First-principles data

a-InGaZnO4 model prepared by cooling at 270 K/ps, O atom (bonded to 1 In, 1 Ga and 2 Zn; 3.63 Å from the defect) at an O vacancy holding two H (charge +2; as one H on metal and a hydroxyl; the missing O was bonded to 2 In and 1 Ga; nearest metals Ga at 1.8 Å, In at 2.4 Å, Zn at 2.9 Å, In at 3.0 Å and In at 3.7 Å) by r²SCAN (remark: not checked against measurements; a learned potential made the glass; without the cell's charged background, about 0.2 eV higher per unit of positive charge; with the core hole its sign may differ) => initial-state O 1s binding-energy shift (relative to its element's mean in the defect-free film) 1.03 eV, initial-state O 1s binding-energy shift (relative to the same atom without the defect) 0.18 eV